DFT results

Al1 Ga3 N6 Sc2 (10-10) in No. 157, 9.9 Å film | GGA-PBEsol | electron affinity: 2.24 eV
ThCr2Si2-type LaCo2P2 (101), 3.5 Å film | GGA-PBEsol | mean density of states in a window of roughly ±0.2 eV centred on EF: 0.917 states/eV per atom | spin polarization ratio near the Fermi energy: -41.57 % | maximum spin magnetic moment on a single atom: 0.320 μB
Al1 As3 Ga4 P2 in No. 8 | r2SCAN meta-GGA | harmonic mean of the directional hole effective masses: 0.214 m₀
t-HfO2 (100), 8.9 Å film | r2SCAN meta-GGA | electron affinity: 1.58 eV; vs experiment: HfO2 (phase not stated): electron affinity 2.5 eV
K1 Na1 Te1 in No. 62 | HSE06@PBE | calculated direct band gap: 2.764 eV
Pd1 Pt1 Si1 (010) in No. 12, 5.9 Å film | r2SCAN meta-GGA | calculated energy band gap: 0.00 eV
rock-salt AgCl in Fm-3m, (001) surface, 16.9 Å film | r2SCAN meta-GGA (remark: doubtful: it includes the strain energy of another functional's geometry) | surface energy σ: 0.24 J/m²
Zr3RuW2Si3 in Amm2, (010) surface, 6.1 Å film | GGA-PBE | average distance from each atom to its closest neighbor: 2.575 Å | slab thickness between the outermost nuclei: 4.649 Å | minimum nearest-neighbour distance: 2.436 Å